Calculated properties

We ran HSE06 on a gallium–sodium defect pair (Ga_Zn–Na_Zn) in wurtzite OZn (remark: shallow levels aren't counted) and found that its only stable charge is 0 e.